At the HSE06 level, a chromium atom occupying a ruthenium lattice site in Ba$_3$ZrRu$_2$O$_9$ (P6$_3$/mmc) (1 in 4) (remark: doubtful: the cell isn't fully relaxed) shows a density of states within about 0.4 eV of the Fermi level of 0.014 states/eV per atom, a net spin moment of the cell of 2 μB and a largest spin moment on one atom of 2.490 μB.
According to MS1, a TiNi$_4$(1 1 0) slab (I4/m) (15.9 Å film) has a density of states within about 0.2 eV of the Fermi level of 1.176 states/eV per atom.